First-principles data

- As$_2$GaIn$_3$Sb$_2$ (Amm2), (010) plane strained biaxially by +2%: r2SCAN longest In bond length in the first coordination shell 2.832 Å, strain perpendicular to the (010) plane -1.267 %
- Cu$_2$In$_2$S$_3$Te (C2), at p = 1 GPa: HSE06 longest In bond length in the first coordination shell 2.734 Å, ΔV/V$_0$ -2.057 %
- Al$_3$GaInSb$_5$ (Cm), (001) plane strained biaxially by -0.8%: r2SCAN longest In bond length in the first coordination shell 2.817 Å, strain perpendicular to the (001) plane 0.701 %